Simulation summary

SrPtIO6 (No. 149) was studied in r²SCAN shifted to the HSE06 gap, where its refractive index at 589 nm (across c) equals 2.29 and its refractive index at 589 nm (along c) equals 1.86.
Within r²SCAN+rVV10, a film of InSb(111)A on Ba3P2O8(0001) is found to have an interface dipole of 2.27 eV.
A substitutional chromium impurity at the magnesium site (Cr_{Mg}) in BaMgO2 (No. 63) was studied in r²SCAN with HSE06 band edges, where its transition level above valence band (+4/+3) equals 0.22 eV.
Within HSE06, a germanium self-interstitial (Ge_{i}) in Cu2GeS3 (No. 44) (remark: further charges may be stable) is found to have a transition level above valence band (+2/0) of 0.09 eV and a transition level below conduction band (+2/0) of 0.56 eV.
La8CoIrPt2 (No. 10) was studied in r²SCAN, where its field gradient Vzz (Ir) equals 25.1 ×10²¹ V/m² and its field gradient's asymmetry (Ir) equals 0.58.
Mobile electrons in η-TiNi3 was studied in r²SCAN + spin-orbit coupling (remark: The undoped crystal's own electrons and holes change the coefficient by 10 μV/K or more up to 10²¹ per cm³ at 300 K, up to 10²¹ at 600 K and up to 10²¹ at 900 K, and the second set's often at heavier doping and lower temperature too. Those values, of which some even have their sign reversed, hang on the overlap, and on giving electrons and holes the same relaxation time), where its Seebeck coefficient at 300 K (doping 1e+20 per cm³) equals -3 μV/K and its Seebeck coefficient at 300 K (doping 1e+21 per cm³) equals -3 μV/K.
Within HSE06, Ba3BiHf2O9 (No. 164) is found to have a sizes of the largest moments within atomic spheres (Bi) of 0.15 μB and a sizes of the largest moments within atomic spheres (O) of 0.12 μB.
CePuPBr2 (No. 156) was studied in r²SCAN+rVV10, where its wavelength (dip in reflectance) equals 650 nm and its reflectance (dip in reflectance) equals 15 %.
Cu2AlBSe4 (I-4) was studied in r²SCAN (remark: signs depend on the cell's orientation), where its Pockels coefficient (r63) equals 0.01 pm/V.
Within r²SCAN, the Mössbauer signal from 197Au nuclei in SmAuPb (No. 194) is found to have a quadrupole splitting (Au) of 1.83 mm/s, a field gradient Vzz (Au) of 17.2 ×10²¹ V/m² and a field gradient's asymmetry (Au) of 0.00.
Within r²SCAN + spin-orbit coupling, Sc3Fe2Ga6 (No. 62) is found to have a magnetic anisotropy constant of 0.11 MJ/m³ and a magnetic anisotropy energy of 0.059 meV per magnetic atom.
The Mössbauer signal from 193Ir nuclei in Sr8Ir2In (No. 12) was studied in r²SCAN, where its quadrupole splitting (Ir) equals 0.68 mm/s, its field gradient Vzz (Ir) equals 4.06 ×10²¹ V/m² and its field gradient's asymmetry (Ir) equals 0.70.
La8Au2Ga (No. 12) was studied in r²SCAN, where its field gradient Vzz (Au) equals 18.1 ×10²¹ V/m², its field gradient's asymmetry (Au) equals 0.58, its quadrupole coupling size (Au) equals 240 MHz and its highest NQR line (Au) equals 127 MHz.
A niobium self-interstitial (Nb_{i}) in T-YNbO4 (at the allowed chemical potentials that minimize its formation energy) was studied in r²SCAN with HSE06 band edges, where its formation energy with Fermi level in mid gap equals 0.14 eV.
La3Sn2 (No. 127) was studied in r²SCAN, where its mean Bader charge (La) equals 1.08 e and its mean Bader charge (Sn) equals -1.62 e.
Within r²SCAN + spin-orbit coupling, CuInZrS3 (Cmcm) (remark: The undoped crystal's own electrons and holes change the coefficient by 10 μV/K or more up to 10¹⁸ per cm³ at 600 K and up to 10¹⁹ at 900 K, and the second set's often at heavier doping and lower temperature too. Those values hang on the gap, and on giving electrons and holes the same relaxation time. r2SCAN usually makes a gap too narrow. HSE06 gives these bands a gap of 1.14 eV) is found to have a undoped conductivity over relaxation time (a, 300 K) of 4.2e-06 ×10¹⁸ per Ω m s, a undoped conductivity over relaxation time (b, 300 K) of 3e-06 ×10¹⁸ per Ω m s and a undoped conductivity over relaxation time (c, 300 K) of 3.3e-06 ×10¹⁸ per Ω m s.